{"compound": "Mo(110) slab with a p(2×1) array of O adatoms in threefold-coordinated hollows (½ monolayer)", "system": "surface O atom (bonded to 2 Mo, and to B of the adsorbate; 0.6 Å above the adsorbate-free surface's top heavy atom) beside reacted BCl3 (split into BCl2 (on Mo and O) and Cl (on Mo)), adsorbed at a surface density of 0.89 × 10¹⁴ per cm²", "method": "r2SCAN+rVV10", "remark": "other products may be lower", "minimum O–Mo bond length [Å]": 2.15, "distance from O to its farthest bonded Mo neighbor [Å]": 2.24, "distance from surface O to the bonded B atom of the adsorbate [Å]": 1.32}